DFT results

Task: estimate the GGA-PBEsol result for TiRhCu [C2/c, no. 15] (biaxial ε∥ = +1.5%, (010) plane).
Answer: mean density of states in a window of roughly ±0.2 eV centred on EF 0.512 states/eV per atom, energy difference ΔE with respect to the unstrained lattice 6.611 meV/atom and half-trace of the in-plane stress tensor (compression negative) 5.029 GPa

Q: What does GGA-PBEsol give for TiCu3 [Pm-3m, no. 221]?
A: The volume per atom is 13 Å3/atom.

Task: estimate the GGA-PBEsol result for Sr2Mg2HfScPd4 [C222, no. 21].
Answer: formation energy -0.5 eV per atom

Q: What does r2SCAN meta-GGA give for Ti3MoN4 [P-6m2]?
A: The volumetric mass density is 6.298 g/cm³, the mean NN distance is 2.136 Å, the cell parameter a is 5.746 Å, the unit-cell edge length c is 2.725 Å and the ⟨dNN⟩ (Ti site, 6-fold coordination) is 2.142 Å.